Q: What does transition-state theory on ωB97M-V//r2SCAN+rVV10 give for the reaction O-H* + GaCl3 → O-GaCl2* + HCl at a full inhibitor layer of aniline (bound by aniline + OH* → C6H6N* + H2O; 4.2 per nm²), less one molecule per cell, on amorphous HfO$_2$ with 6.7 OH per 100 Å² of surface (1.19 nm² cell, gas at 10 Pa) (remark: not checked against measurements; one patch of a glass that a learned potential made; with estimated vibrations)?
A: The Arrhenius activation energy of the surface reaction starting from the adsorbed state at 250 °C is 0.52 eV, the log10 of the first-order rate constant for reaction of the adsorbed species, in s⁻¹, at 250 °C is 8.1, the log10(k$_{rev}$/s⁻¹) at 250 °C is 8.2 and the log10 of the reactive sticking coefficient at 250 °C is 0.0.

Q: What does RPBE//r2SCAN+rVV10 give for the reaction MoO2Br* + H2 → MoHOBr(OH)* on TiN(111), with a full layer of O in the places of the next N, and H on one O in three, carrying the product of O-H* + MoO2Br2 → O-MoO2Br* + HBr (0.93 nm² cell) (remark: not checked against measurements; other bonds change too; the reference surface relaxed to a lower form)?
A: The reaction energy before product desorption, relative to the separated reactants is 0.28 eV.